Rb3WH7 (Fmm2) | DFT-r2SCAN | hole mass (along b): 11 m_e | hole mass (along a): 11 m_e
orthorhombic YAu7Al5 (Imm2) | DFT-r2SCAN | shear modulus: 39.8 GPa | Young's modulus: 107 GPa | Poisson ratio: 0.34 | density: 11.7 g/cm³ | hydrostatic bulk modulus: 111 GPa | universal anisotropy index: 0.57